Computed values

crystal, space group, system, method, result
CaLaIn4, "Imm2, no. 44", "uniaxially strained by -3% along [100], zero transverse strain", GGA-PBEsol, density of states N(E) averaged over approximately EF ± 0.2 eV 0.542 states/eV per atom; elastic strain energy 7.682 meV per atom; uniaxial stress (tension positive) -3.175 GPa
V3Cu, "Cmmm, no. 65", at 20 GPa, HSE, density of states N(E) averaged over approximately EF ± 0.2 eV 0.588 states/eV per atom; mean magnitude of the group velocity on the Fermi surface 4.691 10⁵ m/s
Zr3Ti3Ge2P, "P-62m, no. 189", -, vdW-DF-cx, density of states N(E) averaged over approximately EF ± 0.2 eV 0.365 states/eV per atom
zinc-blende Sn0.5Ge0.5, -, at 1 GPa, GGA-PBEsol, density of states N(E) averaged over approximately EF ± 0.2 eV 0.039 states/eV per atom
LaPd3Au2, "P6/mmm, no. 191", constrained to the SrPd3Au2 lattice, MS-B86bl, density of states N(E) averaged over approximately EF ± 0.2 eV 0.405 states/eV per atom
Mg4ZrAg, "P4/mmm, no. 123", -, GGA-PBEsol, density of states N(E) averaged over approximately EF ± 0.2 eV 0.527 states/eV per atom; G_VRH 34.36 GPa; polycrystalline Young's modulus (Hill) 85.62 GPa; C11 89.78 GPa; C12 45.17 GPa; C13 44.43 GPa
A15 tungsten, -, "(110)-plane biaxial strain: +2.4%, cell clamped out of plane", r²SCAN, density of states N(E) averaged over approximately EF ± 0.2 eV 0.305 states/eV per atom; elastic strain energy 39.31 meV per atom; avg. in-plane stress (+ = tension) 15.34 GPa
Cu2Si, "P-62m, no. 189", -, N12, density of states N(E) averaged over approximately EF ± 0.2 eV 0.259 states/eV per atom